In$_{2}$Al$_{2}$AsSb$_{3}$ (Pmm2, orthorhombic) / hybrid DFT (HSE06) / calculated lowest direct band-gap energy E$_{dir}$: 0.985 eV
GaInSb$_{2}$ (P3m1, trigonal) / PET-OMat-S (machine-learned potential) / atomic volume: 33.4 Å³/atom